{"compound": "amorphous-phase InGaZnO4", "system": "O atom (bonded to 3 In and 1 Ga; 3.83 Å from the defect) at an O vacancy (charge +2; the missing O was bonded to 3 In and 1 Ga; nearest metals Ga at 2.2 Å, In at 2.2 Å, In at 2.3 Å, In at 2.6 Å and Ga at 3.4 Å)", "method": "r²SCAN", "remark": "not checked against measurements; a learned potential made the glass; without the cell's charged background, about 0.2 eV higher per unit of positive charge; with the core hole its sign may differ", "initial-state chemical shift of the O 1s binding energy from its mean in the defect-free film [eV]": 0.61, "initial-state oxygen 1s core-electron binding energy minus that of the same atom without the defect [eV]": 0.24}